Computed values

Mg2Mn2S3Se (space group R3m, #160) by HSE06 hybrid DFT (remark: not the ground state) => wavenumber of the lowest-lying optical phonon at the Brillouin zone centre (negative if imaginary) 42.41 cm⁻¹
InPbCrF6 (indium lead chromium fluoride) (space group P3, #143) by r²SCAN+rVV10 => wavenumber of the lowest-lying optical phonon at the Brillouin zone centre (negative if imaginary) 47.83 cm⁻¹